Simulation summary

interstitial H in amorphous In-Ga-Zn oxide (In:Ga:Zn = 5:1:6), charge -1, with H bonded to Zn at 1.64 Å, In at 2.02 Å, and 2.71 Å from the nearest O by r2SCAN (remark: a learned potential made the glass; this method's wavenumbers just missed their lab check) -> highest harmonic wavenumber of H 1490 cm-1, Bader charge of H -0.43 e